NiIrVS4 (Imma) was studied in r2SCAN with spin–orbit coupling, where its orbital moments (spins along c, Ni) equals 0.079 μB, its orbital moments (spins along c, Ir) equals -0.013 μB, its orbital moments (spins along a, Ni) equals 0.049 μB and its orbital moments (spins along a, Ir) equals 0.013 μB.
monoclinic chromium trifluoride (C2/m, #12) was studied in r2SCAN with spin–orbit coupling, where its orbital moments (spins along [0.32 0 1], Cr) equals -0.026 μB.